Simulation summary

crystal & system & functional & remark & core-level Bi 4f7/2 binding energy (from the vacuum level, calibrated to one measured line) [eV] \\
\hline
gaseous bismuth trichloride (BiCl3) & Bi atom (bonded to 3 Cl), molecule in vacuo & RPBE ΔSCF on r²SCAN+rVV10 geometries & its lab check passed, but lacked some of these elements; its calibration, in a metal, may not carry over & 166.50 \\